Q: What does HSE06 give for TiO₃ [R3̄c, rhombohedral] (with the lattice vectors of IrO₃)?
A: The density of states N(E) averaged over approximately EF ± 0.4 eV is 0.170 states/eV per atom, the spin polarization ratio near the Fermi energy is -100 % and the max. atomic spin moment ms is 0.690 Bohr magnetons.

In the lab, HfSiO4 (hafnon, zircon type, I41/amd) shows a density of 7 g/cm³.
Task: estimate the r²SCAN result for HfSiO₄ (hafnium silicate) [P6₃mc, hexagonal].
Answer: calculated density 3.278 g/cm3, mean distance to the closest neighbouring atom 1.670 Å, unit-cell edge length a 5.794 Å, cell parameter along the c axis 9.430 Å and average distance from the Hf site to its 4 nearest neighbors 1.925 Å